Computed values

compound & space group & system & functional & remark & result \\
\hline
Sr2HfTiO6 & P4/mmm & - & G0W0+BSE & - & reflectance at 589 nm 14.45 %; refractive index at 589 nm 2.226 \\
MgNiAg4Si2S8 & Amm2, no. 38 & - & PBEsol & - & magnetic moment 0.10 μB per atom \\
BaAu3Si & P4/nmm, no. 129 & - & r²SCAN+rVV10 & - & formation energy -0.59 eV per atom \\
MnNiS2O8 & P-3m1, no. 164 & - & r2SCAN & doubtful & hole mass (harmonic mean over directions) 3.346 m_e \\
SnHg3Se4 & I-42m, no. 121 & +1% uniaxial strain parallel to [100] & r2SCAN & - & volume 31.7 Å³ per atom \\
ZrPt2Mg & P42/mmc, no. 131 & - & HSE06 & - & density of states within about 0.4 eV of the Fermi level 0.460 states/eV per atom \\
Mo5Ni6Al & Immm & - & PBEsol+DMFT & - & largest lasting moment of a d shell in the paramagnet 0.132 μB; largest instantaneous moment of a d shell 1.766 μB; mass enhancement of the quasiparticles 1.301 \\
La2PdCdSb2O2 & P-4m2, no. 115 & - & r2SCAN & - & volume 22.1 Å³ per atom \\